vdW-DF3-opt1 run on TaCu2(11-20) surface (P6/mmm), 6.3 Å thick finished: density of states within about 0.2 eV of the Fermi level = 0.932 states/eV per atom
LDA run on Fe5Ga(100) surface (C2/m), 10.4 Å thick finished: density of states within about 0.2 eV of the Fermi level = 0.941 states/eV per atom, spin polarisation near the Fermi level = -28.77 %, largest spin moment on one atom = 2.581 μB
r2SCAN run on Pt2Cu5Ge (Pbam), (100) surface, 7.9 Å film finished: density of states within about 0.2 eV of the Fermi level = 0.282 states/eV per atom
PBEsol run on IrIn (C2/m), (010) surface, 6.7 Å film finished: density of states within about 0.2 eV of the Fermi level = 0.779 states/eV per atom
HSEsol run on ScPdCuSn (F-43m) finished: density of states within about 0.2 eV of the Fermi level = 0.261 states/eV per atom, mean Fermi velocity = 6.425 10⁵ m/s
BEEF-vdW run on CoAl3 (P63/mmc) finished: density of states within about 0.2 eV of the Fermi level = 0.207 states/eV per atom, shear modulus (Hill average) = 65.49 GPa, Young's modulus (Hill average) = 167.7 GPa, elastic constant C11 = 226.8 GPa, elastic constant C12 = 130.5 GPa, elastic constant C13 = 37.93 GPa
TASK run on CrFeCoGa (F-43m) finished: density of states within about 0.2 eV of the Fermi level = 1.507 states/eV per atom, mean Fermi velocity = 1.334 10⁵ m/s, spin polarisation near the Fermi level = -26.36 %, largest spin moment on one atom = 2.611 μB
PBEsol run on MnPd4(001) surface (I4/m), 3.9 Å thick (remark: not the ground state) finished: density of states within about 0.2 eV of the Fermi level = 1.146 states/eV per atom, spin polarisation near the Fermi level = 25.06 %, largest spin moment on one atom = 4.082 μB
HISS run on V4InC2Sb (P-6m2) finished: density of states within about 0.2 eV of the Fermi level = 0.365 states/eV per atom
HISS run on Ni3Sb(100) surface (I4/mmm), 9.2 Å thick finished: density of states within about 0.2 eV of the Fermi level = 0.490 states/eV per atom
HSE06 run on Y5P4S (I4/m) finished: density of states within about 0.2 eV of the Fermi level = 0.158 states/eV per atom
PBEsol run on CaY2Cu6 (P6/mmm) finished: density of states within about 0.2 eV of the Fermi level = 0.531 states/eV per atom, shear modulus (Hill average) = 23.69 GPa, Young's modulus (Hill average) = 64.64 GPa, elastic constant C11 = 129.9 GPa, elastic constant C12 = 89.45 GPa, elastic constant C13 = 56.66 GPa